First-principles data

[B2GP-PLYP-D3(BJ)//ωB97X-D3(BJ)] e + HfOI2 → I + HfOI+ + 2e (dissociative ionization, gas phase) (remark: not checked against measurements): 0 K thermochemical threshold energy = 11.09 eV
[ωB97M-V//ωB97X-D3(BJ)] e + P(O)H2 → O + PH2+ + 2e (dissociative ionization, gas phase) (remark: not checked against measurements): 0 K thermochemical threshold energy = 14.30 eV
[PBE0-D3(BJ)//ωB97X-D3(BJ)] gas-phase dissociative electron attachment e⁻ + Ta(NtBu)(NH2)2 → Ta(NtBu)(NH2)⁻ + NH2 (remark: not checked against measurements): 0 K thermochemical threshold energy = 3.81 eV
[CCSD(T)//ωB97X-D3(BJ)] the gas-phase dissociative ionization e⁻ + isoprene → CH3C(CH2)CCH2⁺ + H + 2 e⁻, parent molecule: 2-methyl-1,3-butadiene: 0 K thermochemical threshold energy = 11.67 eV